Calculated properties

NbV2(10-10) surface in P63/mmc, no. 194, 4.4 Å film | PET-OMAD-S (machine-learned potential) | specific surface energy 2.5 J/m2
BaMnAs2O8(100) surface in C2/m, no. 12, 12.1 Å film | HSE06 (remark: not the ground state) | net magnetic moment μ 0.1 μB per atom
In6TiGa11Sb18 in P1, no. 1 | LDA (remark: doubtful: the moment doesn't fit the electron count, so bands are partly filled on this k-mesh) | highest spin magnetic moment among all atomic sites 0.639 μ_B
Pb4Cd2S3Se3 in C2/m | PBEsol | Hill-averaged shear modulus G_H 26.05 GPa | Young's modulus (Voigt–Reuss–Hill average) 68.40 GPa | VRH Poisson's ratio 0.313 | v_L (polycrystal) 3.530 km s⁻¹ | transverse wave speed c_T in a polycrystalline solid 1.843 km s⁻¹
MnFe3Co3(11-20) surface in R3m, no. 160, 3.7 Å film | MEAM (force field) | specific surface energy 2.1 J/m2
Ba2Zn3Ga4Sn in P-4m2, neutral Ba interstitial, 30-atom cell | PBEsol | DOS within ~0.4 eV of E_F 0.304 states/eV per atom
Y5Si3 in P63/mcm, Pd substituting for Si, 1 in 12 | r2SCAN | DOS within ~0.4 eV of E_F 0.634 states/eV per atom
V5GaGe2(101) surface in I4/mcm, no. 140, 8.5 Å film | PBEsol | DOS within ~0.2 eV of E_F 0.879 states/eV per atom
YHBr2 in R3m, no. 160, neutral H-site vacancy (VH), 28-atom cell, from the pure elements | LDA (remark: doubtful: it includes the strain energy of another functional's geometry) | E_f 1.4 eV
LuSbI6 in C2, no. 5, Br-for-I substitution (BrI) (site 3 of 3), 1 in 24 | rVV10 | energy of substitution -0.4 eV
CaZnAs in C2/m, (010) surface, 10.5 Å film | TM | CBM depth below vacuum 3.0 eV
MoIr3(0001) surface in P63/mmc, no. 194, 4.4 Å film | HSE06 (remark: doubtful: it includes the strain energy of another functional's geometry) | specific surface energy 2.8 J/m2
AuAg5In2 in Pbam, no. 55, Li-for-Ag substitution (LiAg) (site 3 of 3), 1 in 20 | HSE06 | DOS within ~0.4 eV of E_F 0.248 states/eV per atom
Ba2Pt4Cu5Au in Cmmm | PBEsol | average volume per atom 18 Å³ per atom
kesterite Cu2ZnSnSe4 in I-4, no. 82, I-for-Se substitution (ISe), 1 in 20 | WC (remark: doubtful: it includes the strain energy of another functional's geometry) | energy of substitution 0.1 eV
Ti2V2CrC5 in R3m, no. 160, neutral C-site vacancy (v(C)) (next to 3 Cr and 3 V), 40-atom cell | r2SCAN | highest spin magnetic moment among all atomic sites 2.161 μ_B